First-principles data

Compound	Case	Functional	Remark	Mixing enthalpy ΔH_mix with respect to InGa₂Se₂S and InAl₂Se₂S in the same 2D structure [meV atom⁻¹]
InAlGaSe2S	sheet	r2SCAN	-	-13.00
GaAl₃In₂Se₄S₂	nanosheet	PBE+D3(BJ)	doubtful: it includes the strain energy of another functional's geometry	-4.502